First-principles data

With PBEsol, we obtain for the band of the O-H stretch of weakly hydrogen-bonded OH bonded to Si (one mode per cell) at the reacting site after the step O-H* + SiMe3(NC4H8) → O-SiMe2(NC4H8)* + CH4 on low-cristobalite SiO2(101) (single-silanol coverage: 4.9 nm⁻²) (simulation cell of 1.6 nm²) (remark: not checked against measurements; the product may have lower forms) an absolute IR intensity A per cell (E-field perpendicular to the surface) of 4.1 km/mol.